Calculated properties

ωB97M-V//ωB97X-D3(BJ) predicts that the gas-phase dissociative electron attachment e⁻ + MeCHO → CH3CO⁻ + H (parent molecule: acetaldehyde) (remark: not checked against measurements) has a thermochemical threshold energy at 0 K of 3.37 eV.
r2SCAN-D4//ωB97X-D3(BJ) predicts that the dissociation of an isolated SiHFI₂ molecule into SiFI₂ and H⁻ upon capture of a free electron (remark: not checked against measurements) has a thermochemical threshold energy at 0 K of 2.83 eV.